crystal, symmetry, method, density of electronic states at εF [per eV per atom]
Rh2SnAs, P21/m, r2SCAN meta-GGA, 0.18
VIr3Ga2, P4/mmm, r2SCAN meta-GGA, 0.39